Mo$_5$O$_8$Sr in P2$_1$/c
functional: Boltzmann equation in r2SCAN
Wigner coherence term as a fraction of the total lattice thermal conductivity at 300 K (r2SCAN, Boltzmann transport): 3.75 %
ratio of maximum to minimum directional lattice thermal conductivity at 300 K from the Boltzmann transport equation with the r2SCAN functional: 1.55
lattice contribution to the thermal conductivity along the least conducting axis at 300 K, calculated by solving the BTE with the r²SCAN functional: 7.27 W m-1 K-1
mean phonon Γ/ω at 300 K (r2SCAN BTE): 0.75 %